Simulation summary

compound; symmetry; system; functional; remark; result
cubic LuRu; Pm-3m, No. 221; -; RPBE + Boltzmann transport; the same calculation in r2SCAN missed its lab check; "electron mean free path at 295 K, as ρλ over the phonon-limited resistivity 7.14 nm; current-weighted electron mean free path at 295 K 8.91 nm"
Cu2O(100) with 5.6×10¹⁴ cm⁻² bridging OH (copper native oxide model); -; "reaction [C4H9O3P]H* + MoCl5 → [C4H9O3P]MoCl4* + HCl at a full inhibitor layer of butylphosphonic acid (bound by BuPO3H2 + OH* → PC4H10O3* + H2O; 5.6 per nm²), less one molecule per cell,, at a gas pressure of 10 Pa, in a 1.43 nm² simulation cell"; transition-state theory on HSE06-D3(BJ)//r2SCAN+rVV10; "not checked against measurements; from a constrained structure, not a true saddle; its electronic state is in doubt; the adsorbed precursor is ionized, so this holds only at about one per cell; the reference layer relaxed to a lower form; the true top may be higher; with estimated vibrations"; "log10 of the net rate per site in s⁻¹, ignoring competing reactions (250 °C) -7.0; log10 of the net rate per site in s⁻¹, ignoring competing reactions (400 °C) -5.7; log10 of the net rate per site in s⁻¹, ignoring competing reactions (550 °C) -4.8"